zinc-blende indium phosphide, (H$_{i}$–N$_{P}$) defect complex, charge +1, C3v symmetry, local vibrational mode: the highest of 4, mainly a stretch of N-H by RPBE at r2SCAN's lattice → harmonic vibrational frequency (64-site supercell, single k-point) 3286 cm^-1